Calculated properties

Calculations on Mg6GeO8 in Fm-3m (at 6 GPa) with PBEsol+D3(BJ) yield a computed smallest direct gap of 4.596 eV. Calculations on Ag2AsS3 in Imm2 (-4.5% biaxial strain in the (100) plane) with PBEsol (remark: doubtful: the average over energy may be far from the value at the Fermi level itself, and can even change the other way) yield a density of states within about 0.2 eV of the Fermi level of 0.651 states/eV per atom. With PET-OMat-S (machine-learned potential), we obtain for AgCa2LiBr6 in R3 (+4.5% uniaxial strain along [1-100], other dimensions held) (remark: without LO-TO splitting) a top optical phonon of 204 cm-1. With OFR2, we obtain for PtRbH2 in Cmcm an energy of formation of -0.3 eV/atom. Calculations on ZrHf2Se4Te2 in P3m1 with rVV10 yield an elastic constant C33 of 42.59 GPa, an elastic constant C44 of 11.16 GPa and a Poisson's ratio (Hill average) of 0.242. Calculations on Mg2Cd2Se3Te in Pm with PET-OMat-S (machine-learned potential) yield a lowest optical phonon at the zone centre (negative if imaginary) of 31.06 cm⁻¹. Calculations on ordered In0.75Al0.25As in P3m1 (+1.5% biaxial strain in the (0001) plane) with HSE06 yield a lowest optical phonon at the zone centre (negative if imaginary) of 39.66 cm⁻¹. Calculations on RhPtFeGe in F-43m with HISS (remark: doubtful: the run may have ended in a false, metastable or unconverged electronic or spin state) yield a net moment of 1.1 μB/atom. Calculations on Pd2SrGeP in I4mm with MACE-MPA-0 (machine-learned potential) yield a lowest optical phonon at the zone centre (negative if imaginary) of 52.74 cm⁻¹. Calculations on Ca3SeC3 in Cmmm (+0.5% uniaxial strain along [010]) with MS1 yield a volume of 22 Å³/atom. Calculations on MgLu2IrO6 in R-3 with PBEsol+SOC yield a net moment of 0.0 μB/atom. With PBEsol, we obtain for Ni4Lu3YSb4 in P-43m (remark: doubtful: the gap is so narrow that the bands may be inverted) a hole mass (harmonic mean over directions) of 0.243 m_e.